Computed values

| Formula | Symmetry | Case | Method | Result |
|---|---|---|---|---|
| Ta3WC2N2 | Cm | biaxially strained by +1.2% in the (100) plane | PBE | maximum first-shell bond length around carbon 2.279 Å; out-of-plane strain normal to (100) -0.373 % |
| Ta4Nb4SiCN4 | C222 | - | PBEsol | maximum first-shell bond length around carbon 2.230 Å |
| cementite-type Co3C | - | -1.2% axial strain in the [100] direction | PBEsol | maximum first-shell bond length around carbon 1.956 Å; strain averaged over the two transverse directions 0.419 % |
| VW2CN2 | Cm | biaxially strained by -1.5% in the (010) plane | PBEsol | maximum first-shell bond length around carbon 2.153 Å; out-of-plane strain normal to (010) 0.852 % |
| Sn2CSi5 | Cmm2 | -1% axial strain in the [100] direction | PBEsol | maximum first-shell bond length around carbon 1.972 Å; strain averaged over the two transverse directions 0.307 % |
| Si2CGe | Cm | biaxially strained by -3.6% in the (010) plane | PBE | maximum first-shell bond length around carbon 2.015 Å; out-of-plane strain normal to (010) 2.634 % |
| Si5C7 | Amm2 | at a pressure of 1.5 GPa | rev-vdW-DF2 | maximum first-shell bond length around carbon 1.759 Å; volume strain ε_V -4.912 % |
| CSi7 | Amm2 | +2.4% biaxial strain in the (100) plane | r2SCAN | maximum first-shell bond length around carbon 2.135 Å; out-of-plane strain normal to (100) -1.084 % |
| Ta3CN2 | Amm2 | -3.6% biaxial strain in the (001) plane | PBEsol | maximum first-shell bond length around carbon 2.123 Å; out-of-plane strain normal to (001) 2.893 % |
| CsCNS | Pnma | - | PBEsol | maximum first-shell bond length around carbon 1.192 Å |
| MoSi3C4 | Cm | -2% uniaxial strain along [001] | PBE | maximum first-shell bond length around carbon 2.119 Å; strain averaged over the two transverse directions 0.488 % |
| CO2 | C2 | biaxially strained by -4.5% in the (001) plane | PBEsol | maximum first-shell bond length around carbon 1.411 Å; out-of-plane strain normal to (001) 3.268 % |
| SiCO4 | C2221 | at a pressure of 10 GPa | PBE | maximum first-shell bond length around carbon 1.385 Å; volume strain ε_V -12.75 % |
| GeV3C3Sn | Pmm2 | at a pressure of 6 GPa | PBEsol | maximum first-shell bond length around carbon 2.113 Å; volume strain ε_V -3.913 % |
| PbSiC2 | Pmm2 | at a pressure of 1.5 GPa | rev-vdW-DF2 | maximum first-shell bond length around carbon 1.504 Å; volume strain ε_V -2.753 % |
| GeC | Pm | +1% uniaxial strain along [100] | r2SCAN | maximum first-shell bond length around carbon 1.992 Å; strain averaged over the two transverse directions -0.123 % |
| TiTa2NbC4 | C2/m | +1% axial strain in the [100] direction | r2SCAN | maximum first-shell bond length around carbon 2.249 Å; strain averaged over the two transverse directions -0.227 % |
| NbW3C2N2 | Pmm2 | +1% biaxial strain in the (001) plane | r2SCAN | maximum first-shell bond length around carbon 2.262 Å; out-of-plane strain normal to (001) -0.518 % |
| TaNb4C5 | C2/m | -3% uniaxial strain along [010] | PBEsol | maximum first-shell bond length around carbon 2.248 Å; strain averaged over the two transverse directions 0.769 % |
| W3MoC4 | Imm2 | +1.5% uniaxial strain along [100] | PBEsol | maximum first-shell bond length around carbon 2.198 Å; strain averaged over the two transverse directions -0.328 % |
| GeSi2C2Sn | Imm2 | at a pressure of 6 GPa | r2SCAN | maximum first-shell bond length around carbon 1.994 Å; volume strain ε_V -4.176 % |
| NbMoC2 | Pmm2 | - | r2SCAN | maximum first-shell bond length around carbon 2.272 Å |
| Nb5V2C3N4 | Imm2 | biaxially strained by +2.4% in the (001) plane | PBEsol | maximum first-shell bond length around carbon 2.216 Å; out-of-plane strain normal to (001) -1.784 % |
| W8SiCN6 | Fmm2 | -3% axial strain in the [100] direction | PBEsol | maximum first-shell bond length around carbon 2.405 Å; strain averaged over the two transverse directions 1.028 % |